r2SCAN+rVV10 run on TiN(111), with a full layer of O in the places of the next N, and H on one O in three, reaction OH* + BuSH → SBu* + H2O (BuSH = butanethiol), 0.93 nm² cell finished: newly formed Ti-S bond length in the product = 2.43 Å